{"compound": "ordered Sr0.5Ca0.5Mg2AsP", "space_group": "Cmmm", "method": "HSE06", "average nearest-neighbor distance around Ca (CN = 8) [Å]": 3.413}
{"compound": "Ca2AuAsO6", "space_group": "C2/m", "method": "HSE06", "average nearest-neighbor distance around Ca (CN = 8) [Å]": 2.532}